First-principles data

1. rhombohedral In5Bi (space group R32, rhombohedral): DFT-r2SCAN reflectivity for light of wavelength 450 nm 87 %, reflectivity for light of wavelength 550 nm 86 %, reflectivity for light of wavelength 633 nm 86 %, reflectivity for light of wavelength 650 nm 86 %
2. tetragonal Sc2IrIn8 (space group P4/mmm, tetragonal): DFT-r2SCAN reflectivity for light of wavelength 450 nm 58 %, reflectivity for light of wavelength 550 nm 62 %, reflectivity for light of wavelength 633 nm 62 %, reflectivity for light of wavelength 650 nm 63 %
3. orthorhombic SrAu4Al (space group Cmcm, orthorhombic): DFT-r2SCAN reflectivity for light of wavelength 450 nm 71 %, reflectivity for light of wavelength 550 nm 76 %, reflectivity for light of wavelength 633 nm 76 %, reflectivity for light of wavelength 650 nm 76 %
4. cubic GaRh2Se4 (space group Fd-3m, cubic): DFT-r2SCAN reflectivity for light of wavelength 450 nm 45 %, reflectivity for light of wavelength 550 nm 42 %, reflectivity for light of wavelength 633 nm 39 %, reflectivity for light of wavelength 650 nm 40 %
5. La4SnAs2Se (space group P2/m): r²SCAN+rVV10 reflectivity for light of wavelength 450 nm 32 %, reflectivity for light of wavelength 550 nm 32 %, reflectivity for light of wavelength 633 nm 31 %, reflectivity for light of wavelength 650 nm 31 %
6. orthorhombic Sc5PtAu2 (space group Pbam, orthorhombic): DFT-r2SCAN reflectivity for light of wavelength 450 nm 41 %, reflectivity for light of wavelength 550 nm 46 %, reflectivity for light of wavelength 633 nm 51 %, reflectivity for light of wavelength 650 nm 51 %
7. tetragonal AuPb3 (space group I-42m, tetragonal): DFT-r2SCAN reflectivity for light of wavelength 450 nm 72 %, reflectivity for light of wavelength 550 nm 73 %, reflectivity for light of wavelength 633 nm 74 %, reflectivity for light of wavelength 650 nm 74 %
8. tetragonal Ag4Si (space group P-421c, tetragonal): DFT-r2SCAN reflectivity for light of wavelength 450 nm 63 %, reflectivity for light of wavelength 550 nm 64 %, reflectivity for light of wavelength 633 nm 63 %, reflectivity for light of wavelength 650 nm 63 %
9. Zr6Ru5Cu (space group Immm): DFT-r2SCAN reflectivity for light of wavelength 450 nm 47 %, reflectivity for light of wavelength 550 nm 48 %, reflectivity for light of wavelength 633 nm 52 %, reflectivity for light of wavelength 650 nm 53 %
10. hexagonal BaPd6In4 (space group P-6m2, hexagonal): DFT-r2SCAN reflectivity for light of wavelength 450 nm 52 %, reflectivity for light of wavelength 550 nm 57 %, reflectivity for light of wavelength 633 nm 60 %, reflectivity for light of wavelength 650 nm 59 %
11. tetragonal MoCo2Pt (space group I-4m2, tetragonal): DFT-r2SCAN reflectivity for light of wavelength 450 nm 65 %, reflectivity for light of wavelength 550 nm 62 %, reflectivity for light of wavelength 633 nm 59 %, reflectivity for light of wavelength 650 nm 59 %
12. cubic Ru2FeSi (space group Fm-3m, cubic): DFT-r2SCAN reflectivity for light of wavelength 450 nm 60 %, reflectivity for light of wavelength 550 nm 54 %, reflectivity for light of wavelength 633 nm 54 %, reflectivity for light of wavelength 650 nm 54 %
13. hexagonal Ca5Ga5Sn (space group P-6m2, hexagonal): DFT-r2SCAN reflectivity for light of wavelength 450 nm 60 %, reflectivity for light of wavelength 550 nm 55 %, reflectivity for light of wavelength 633 nm 58 %, reflectivity for light of wavelength 650 nm 58 %
14. tetragonal SrCu2GeSi (space group I4mm, tetragonal): DFT-r2SCAN reflectivity for light of wavelength 450 nm 40 %, reflectivity for light of wavelength 550 nm 39 %, reflectivity for light of wavelength 633 nm 35 %, reflectivity for light of wavelength 650 nm 37 %
15. orthorhombic NiPd3Te2 (space group Ibam, orthorhombic): DFT-r2SCAN reflectivity for light of wavelength 450 nm 41 %, reflectivity for light of wavelength 550 nm 45 %, reflectivity for light of wavelength 633 nm 54 %, reflectivity for light of wavelength 650 nm 55 %
16. rhombohedral Y8Ge3Te5 (space group R-3m, rhombohedral): r²SCAN+rVV10 reflectivity for light of wavelength 450 nm 31 %, reflectivity for light of wavelength 550 nm 34 %, reflectivity for light of wavelength 633 nm 38 %, reflectivity for light of wavelength 650 nm 38 %
17. orthorhombic Y2CoSn6 (space group Cmmm, orthorhombic): DFT-r2SCAN reflectivity for light of wavelength 450 nm 51 %, reflectivity for light of wavelength 550 nm 55 %, reflectivity for light of wavelength 633 nm 57 %, reflectivity for light of wavelength 650 nm 57 %
18. hexagonal CaZnSi (space group P63/mmc, hexagonal): DFT-r2SCAN reflectivity for light of wavelength 450 nm 36 %, reflectivity for light of wavelength 550 nm 53 %, reflectivity for light of wavelength 633 nm 50 %, reflectivity for light of wavelength 650 nm 47 %
19. orthorhombic Y6Pd2Au (space group Immm, orthorhombic): DFT-r2SCAN reflectivity for light of wavelength 450 nm 54 %, reflectivity for light of wavelength 550 nm 58 %, reflectivity for light of wavelength 633 nm 58 %, reflectivity for light of wavelength 650 nm 58 %
20. tetragonal La2MgZn4Al3 (space group P-4m2, tetragonal): DFT-r2SCAN reflectivity for light of wavelength 450 nm 58 %, reflectivity for light of wavelength 550 nm 58 %, reflectivity for light of wavelength 633 nm 58 %, reflectivity for light of wavelength 650 nm 58 %
21. orthorhombic In3Sn2Bi2 (space group Immm, orthorhombic): r²SCAN+rVV10 reflectivity for light of wavelength 450 nm 80 %, reflectivity for light of wavelength 550 nm 76 %, reflectivity for light of wavelength 633 nm 77 %, reflectivity for light of wavelength 650 nm 78 %
22. monoclinic Sr2Pt5B4 (space group C2/m, monoclinic): DFT-r2SCAN reflectivity for light of wavelength 450 nm 46 %, reflectivity for light of wavelength 550 nm 48 %, reflectivity for light of wavelength 633 nm 47 %, reflectivity for light of wavelength 650 nm 47 %
23. hexagonal Zr3Pd2PtIn3 (space group P-62m, hexagonal): DFT-r2SCAN reflectivity for light of wavelength 450 nm 49 %, reflectivity for light of wavelength 550 nm 56 %, reflectivity for light of wavelength 633 nm 58 %, reflectivity for light of wavelength 650 nm 59 %
24. SmPtAs (space group P63/mmc): DFT-r2SCAN reflectivity for light of wavelength 450 nm 40 %, reflectivity for light of wavelength 550 nm 45 %, reflectivity for light of wavelength 633 nm 45 %, reflectivity for light of wavelength 650 nm 46 %
25. monoclinic Ir3Ge4 (space group C2/m, monoclinic): DFT-r2SCAN reflectivity for light of wavelength 450 nm 45 %, reflectivity for light of wavelength 550 nm 45 %, reflectivity for light of wavelength 633 nm 42 %, reflectivity for light of wavelength 650 nm 42 %
26. BiCoPdO6 (space group P-31c): r²SCAN+U reflectivity for light of wavelength 450 nm 29 %, reflectivity for light of wavelength 550 nm 25 %, reflectivity for light of wavelength 633 nm 23 %, reflectivity for light of wavelength 650 nm 26 %
27. tetragonal TiV2Mn3 (space group P4/mmm, tetragonal): DFT-r2SCAN reflectivity for light of wavelength 450 nm 48 %, reflectivity for light of wavelength 550 nm 47 %, reflectivity for light of wavelength 633 nm 49 %, reflectivity for light of wavelength 650 nm 49 %
28. tetragonal La2Rh3AgSn4 (space group P-4m2, tetragonal): DFT-r2SCAN reflectivity for light of wavelength 450 nm 38 %, reflectivity for light of wavelength 550 nm 48 %, reflectivity for light of wavelength 633 nm 47 %, reflectivity for light of wavelength 650 nm 48 %
29. tetragonal Ta4NiP (space group P4/mcc, tetragonal): DFT-r2SCAN reflectivity for light of wavelength 450 nm 56 %, reflectivity for light of wavelength 550 nm 55 %, reflectivity for light of wavelength 633 nm 57 %, reflectivity for light of wavelength 650 nm 57 %
30. tetragonal Y2Ir3AuGa4 (space group P-4m2, tetragonal): DFT-r2SCAN reflectivity for light of wavelength 450 nm 56 %, reflectivity for light of wavelength 550 nm 50 %, reflectivity for light of wavelength 633 nm 55 %, reflectivity for light of wavelength 650 nm 57 %
31. monoclinic Y3Au4Al7 (space group C2/m, monoclinic): DFT-r2SCAN reflectivity for light of wavelength 450 nm 51 %, reflectivity for light of wavelength 550 nm 57 %, reflectivity for light of wavelength 633 nm 59 %, reflectivity for light of wavelength 650 nm 59 %
32. ZrTi3 (space group Pmm2): DFT-r2SCAN reflectivity for light of wavelength 450 nm 59 %, reflectivity for light of wavelength 550 nm 62 %, reflectivity for light of wavelength 633 nm 63 %, reflectivity for light of wavelength 650 nm 62 %